amorphous Nb2O5, reaction Nb-O + HF → Nb-F + H-O of one molecule with one Nb-O bond, at one 1.79 Å bond picked for a low transition state, with the attacked Nb bonded to 6 O, and the leaving O to 2 Nb at an angle of 144° to the bond; r²SCAN+rVV10 (remark: a learned potential made the glass; other bonds change too; the molecule falls apart with no barrier; the attacked bond doesn't fully break); zero-point correction to the reaction energy (from the free gas and the empty glass) 0.09 eV
previously bare (111) facet of bixbyite-phase Y₂O₃ on which O atoms at an areal density of 3.1 nm⁻² have each been replaced with 2 Br, removal of one surface atom as YBr3(g), surface area of 1.94 nm² per cell; HSE06//r²SCAN+rVV10 (remark: not checked against measurements; a rebuilt layer, which a real surface needn't reach; an upper bound); removal energy (at the easiest site found, with any ligands taken from the surface) 5.93 eV
In₀.₅Ga₀.₅As(110) (clean surface), surface As atom (bonded to Ga, and to O and Ru of the adsorbate; 1.5 Å above the adsorbate-free surface's top heavy atom) beside intact adsorbed RuO4, adsorbate coverage of 0.69 per nm²; r²SCAN on r²SCAN+rVV10 geometries (remark: the alloy is an ordered stand-in; a bond of the surface opens; less sure, as electrons probably drifted into a level that the hole pulls down); Bader charge of As (with the core hole, counting its charge) 0.26 e
amorphous InGaZnO₄ surface with 6.9 OH groups per nm², band of the O-H stretch of hydrogen-bonded OH bonded to Si (one mode per cell) at the reacting site after the step O-SiH3* + H2O → O-SiH2(OH)* + H2 (earlier: SiH3(NiPr2) binds at O-H and loses NiPr2 as HNiPr2), in-plane cell area of 1.2 nm²; r²SCAN+rVV10 (remark: not checked against measurements; one small patch, and a learned potential made the glass; the product may have lower forms); infrared intensity (per cell, field normal to the surface) 17 km/mol
Si0.5Ge0.5(100)-(2×1), with one Cl on each dimer atom, O atom (in O3Ru; bonded to Ru) of reacted RuO4 (split into O2Ru (on Ge and Si), O (on Ge and Si) and O (on Si)), coverage 0.82 per nm²; r²SCAN on r²SCAN+rVV10 geometries (remark: one random arrangement of the alloy; other products may be lower; less sure, as electrons probably drifted into a level that the hole pulls down); Bader charge of O (with the core hole, counting its charge) -0.41 e; adsorbate's gain of Bader electrons with the core hole (which overstates the charge transfer) 0.69
second transition state for hydrolysis of the Si–O bond in the SiO₂ cluster model SiF₃-OSiH₃ in water, no further explicit waters, etchant at 1 mol/L, associative path; at this point: H transfer; B3LYP-D4/C-PCM; Si-O distance (bond to the leaving group) 1.812 Å; magnitude of the imaginary frequency 1425 cm-1
atomic Cl adsorbed on Si-terminated CoSi2(111) precovered with 3.4 acac per nm², 1.49 nm² cell, acac: acetylacetonate; optB88-vdW//rev-vdW-DF2 (remark: the same calculation in rev-vdW-DF2 missed its lab check on clean surfaces; the surface itself rearranges; the layer has a lower arrangement that the search missed); adsorption energy (negative if bound) -3.59 eV
diamond-cubic Ge, vacancy-F pair (V(Ge)–Fᵢ), at the measured lattice, charge -3, atom: Ge with 1 F at 1.79 Å and 3 Ge at 2.42 to 2.43 Å, 1.8 Å from the defect; HSE06 ΔSCF on r²SCAN geometries (remark: such values missed their lab check; one k-point can split like atoms by about 0.3 eV); core-level Ge 2p binding-energy shift (relative to the perfect crystal) 0.06 eV
zinc blende AsGa, Ga-Si pair (Ga(As)–Si(As)), charge -1, Cs symmetry, local vibrational mode: the 3rd highest of 3; DFT-r2SCAN (remark: the structure may be metastable in r2SCAN; a nearby empty level may soften the modes too much); harmonic wavenumber 328 cm-1; harmonic wavenumber (64-site cell, one k-point) 314 cm-1; harmonic wavenumber (³⁰Si in place of ²⁸Si at the defect's Si) 319 cm-1
α-cristobalite SiO₂ (101) with a trimethylsiloxy grafting density of 2.4 nm⁻² and a surface OH density of 2.4 nm⁻², O atom (in a molecule with no bond to the surface; bonded to P; accepting an H bond from O) of intact adsorbed BuPO3H2, adsorbate coverage of 0.61 per nm²; r²SCAN ΔSCF on r²SCAN+rVV10 geometries (remark: not checked against measurements; one of several forms of this termination); core-level O 1s binding-energy shift (relative to O bonded to P in gaseous BuPO3H2) -0.88 eV; initial-state part of the O 1s shift (relative to O bonded to P in gaseous BuPO3H2) 0.18 eV; final-state (screening) part of the O 1s shift (relative to O bonded to P in gaseous BuPO3H2) -1.06 eV
OH-terminated bixbyite In₂O₃(111) with a bridging OH density of 3.4 nm⁻², In atom (in C2H6InO; bonded to O and C, and to 2 O of the surface) of the adsorbed product of the step O-InMe2* + H2O2 → O-InMe(OMe)* + H2O (earlier: InMe3 binds at O-H and loses Me as CH4), adsorbate coverage of 0.56 per nm²; r²SCAN ΔSCF on r²SCAN+rVV10 geometries (remark: its lab check passed, but had no case like this; the product may have lower forms); core-level In 3d5/2 binding-energy shift (relative to the substrate's own line) 0.97 eV; initial-state part of the In 3d5/2 shift (relative to the substrate's own line) 0.59 eV; final-state (screening) part of the In 3d5/2 shift (relative to the substrate's own line) 0.38 eV
gaseous Nb(CH3NCH2)(N(CH3)2)4; ωB97X-D3(BJ); dipole moment 3.28 D